Compound & Space group & System & Method & Remark & Result \\
\hline
PbC4O4 & C2/m, monoclinic & - & r2SCAN+rVV10 & without LO-TO splitting & highest optical phonon frequency at Γ 1811 cm-1 \\
CaTeO3 & P2_1/c, monoclinic & - & DD-r2SCANH with spin-orbit coupling & - & DD-r2SCANH minimum direct gap minus fundamental gap 0.00 eV \\
Na6SeI & Amm2 & - & r2SCAN+rVV10 & - & average volume per atom 33.1 Å³/atom \\
LiGaF4 & Cmmm, orthorhombic & spin-restricted & r²SCAN & - & computed minimum vertical gap between the valence and conduction bands 6.62 eV \\
Li2PtH3 & Immm & - & r²SCAN & - & computed band gap E_g 0.00 eV \\
BaCu2As4 & I4/mmm & - & r²SCAN & - & average volume per atom 22.6 Å³/atom \\
GeMoO4 & I4_1/a, tetragonal & - & r²SCAN & - & total magnetic moment per atom 0.00 Bohr magnetons per atom \\
spinel ZnRh2O4 & - & temperature: 300 & Boltzmann equation in r2SCAN & - & average κ_L (r2SCAN, 300 K) 52.6 W m⁻¹ K⁻¹; lattice thermal conductivity along the least conductive direction at 300 K (BTE, r2SCAN) 52.57 W m⁻¹ K⁻¹; lattice thermal conductivity anisotropy ratio κ_max/κ_min at 300 K (BTE, r2SCAN) 1.00; mean fractional phonon linewidth at T = 300 K from r²SCAN Boltzmann transport calculations 0.3 %; fractional contribution of intermode tunnelling to κ_ph at T = 300 K from the phonon Boltzmann equation in r2SCAN 1 % \\
NaInBi2 & P4/mmm, tetragonal & - & PBEsol, Reuss's bound at 300 K & - & PBEsol-calculated K_Reuss at 300 K 36 GPa \\
PrPdZn4 & P-6m2, hexagonal & - & PBEsol, Reuss's bound at 300 K & - & PBEsol-calculated K_Reuss at 300 K 92.9 GPa \\
CsHS & P4mm, tetragonal & - & DFT-LDA & - & absorption length at 30.4 nm (TDDFT) 130.7 nm; absorption length at 58.4 nm (TDDFT) 13.6 nm; TD-DFT reflectivity R at λ = 30.4 nm 0.30 %; TD-DFT reflectivity R at λ = 58.4 nm 8.6 %; attenuation length at λ = 30.4 nm normalized to its value at λ = 58.4 nm 9.6 \\
LiGe2Br5 & C2/c & - & r2SCAN+rVV10 & - & total magnetic moment per atom 0.00 Bohr magnetons per atom \\